Computed values

DFT (r2SCAN) predicts that Sc4CoAs (Pnma) has a calculated band-gap energy of 0.00 eV.
r2SCAN+U predicts that CoCrO3 (cobalt chromium oxide) (R-3) has a maximum sphere-projected spin moment of 2.36 μ_B.
DFT (r2SCAN) gives Y5Ru4In (P4/mmm) an ε2 at 3 eV excluding the intraband (Drude) term of 13 and an ε2 at 5 eV excluding the intraband (Drude) term of 8.3.
DFT (r2SCAN) predicts that Y3ScIn2 intermetallic (Cmmm) has an Y 4d orbital occupancy per atom of 2.1, an Y 4d-band center vs. EF (occupied states) of -1.38 eV, a Sc 3d orbital occupancy per atom of 1.6, a Sc 3d-band center vs. EF (occupied states) of -0.90 eV, an In 5s orbital occupancy per atom of 1.2 and an In 5s-band center vs. EF (occupied states) of -5.60 eV.